{"compound": "lithium iron dioxide", "space_group": "Fdd2", "method": "DFT-HSE06", "calculated energy band gap [eV]": 4.66}
{"compound": "GeSSe2", "space_group": "Cc", "method": "DFT-HSE06", "calculated energy band gap [eV]": 2.31}
{"compound": "BeInAlSiN4", "space_group": "Pc", "method": "DFT-HSE06", "calculated energy band gap [eV]": 4.39}
{"compound": "AgNbO4", "space_group": "Pc", "method": "DFT-r2SCAN", "calculated energy band gap [eV]": 0.62}